DFT results

r2SCAN gives Co2 Ga2 Mn2 Ni1 Pt1 (P4̄m2, #115) a small-sphere absorption in water over the 400–700 nm range of 13 μm²/μm³ and a small-sphere absorption in water over the 700–1350 nm range of 9.1 μm²/μm³.
r2SCAN gives Au1 Cu1 Nb1 Zn1 (P4mm, #99) a small-sphere absorption in water over the 400–700 nm range of 18 μm²/μm³ and a small-sphere absorption in water over the 700–1350 nm range of 4.3 μm²/μm³.